1. α-cristobalite SiO2(101) with 4.9 single silanols per nm², band of the Si-O stretch of OH bonded to Si (mixed with the motion of the slab's own bonds; the lower in wavenumber of 2 such; one mode per cell) at the reacting site after the step O-Hf(C5H5)(NMe2)2* → O-HfH(C5H5)(NMe2)* + MeN=CH2 (earlier: HfCp(NMe2)3 binds at O-H and loses NMe2 as HNMe2), 1.6 nm² cell: DFT (PBEsol) (remark: not checked against measurements; the product may have lower forms) IR intensity per cell with the field normal to the surface 46 km/mol